DFT results

O vacancy holding two H in amorphous In-Zn oxide (In:Zn = 5:1), 6 potential electron traps sampled, Fermi level at the conduction band bottom by HSE06 (relaxed in HSE06) (remark: a learned potential made the glass; not checked against measurements) → share of sites whose stable charge is +2 100 %
V_O-2H complex in a-InGaZnO with In:Ga:Zn = 4:2:3, 6 potential electron traps sampled, Fermi level at the conduction band bottom by HISS (remark: a learned potential made the glass; not checked against measurements) → share of sites whose stable charge is +2 100 %
O vacancy in amorphous In–Ga–Zn–O with a cation ratio In:Ga:Zn of 10:1:1, 22 potential electron traps sampled, Fermi level at the conduction band bottom by HSE06 (relaxed in HSE06) (remark: a learned potential made the glass; not checked against measurements) → share of sites whose stable charge is +2 86 %, share of sites whose stable charge is 0 14 %
vacant O site in amorphous In–Ga oxide (In:Ga = 1:1), 32 potential electron traps sampled, Fermi level at the conduction band bottom by r2SCAN meta-GGA (remark: a learned potential made the glass; not checked against measurements) → share of sites whose stable charge is +2 88 %, share of sites whose stable charge is 0 12 %
an O vacancy in amorphous In-Ga-Zn oxide (In:Ga:Zn = 2:1:3), 27 sampled sites that can trap electrons, Fermi level at the conduction band minimum by HSE06 hybrid DFT (remark: a learned potential made the glass; not checked against measurements) → share of sites whose stable charge is +2 78 %, share of sites whose stable charge is 0 22 %
an O vacancy holding two H in amorphous In-Ga-Zn oxide (In:Ga:Zn = 3:1:1), 8 sampled sites that can trap electrons, Fermi level at the conduction band minimum by r2SCAN meta-GGA (remark: a learned potential made the glass; not checked against measurements) → share of sites whose stable charge is +2 100 %
an O vacancy holding two H in amorphous InGaZnO4 of low density (4.75 g/cm³), 8 sampled sites that can trap electrons, Fermi level at the conduction band minimum by r2SCAN meta-GGA (remark: a learned potential made the glass; not checked against measurements) → share of sites whose stable charge is +2 100 %
an O vacancy holding two H in amorphous In-Ga oxide (In:Ga = 2:1), 8 sampled sites that can trap electrons, Fermi level at the conduction band minimum by DD-PBE0 (remark: a learned potential made the glass; not checked against measurements) → share of sites whose stable charge is +2 100 %
an O vacancy in amorphous In-Zn oxide (In:Zn = 1:3), 26 sampled sites that can trap electrons, Fermi level at the conduction band minimum by HSE06 (relaxed in HSE06) (remark: a learned potential made the glass; not checked against measurements) → share of sites whose stable charge is +2 85 %, share of sites whose stable charge is 0 15 %
vacant O site in amorphous In–Ga oxide (In:Ga = 3:1), 25 potential electron traps sampled, Fermi level at the conduction band bottom by HSE06 (relaxed in HSE06) (remark: a learned potential made the glass; not checked against measurements) → share of sites whose stable charge is +2 84 %, share of sites whose stable charge is 0 16 %
vacant O site in amorphous In–Zn oxide (In:Zn = 1:1), 23 potential electron traps sampled, Fermi level at the conduction band bottom by HSE06 (relaxed in HSE06) (remark: a learned potential made the glass; not checked against measurements) → share of sites whose stable charge is +2 74 %, share of sites whose stable charge is 0 26 %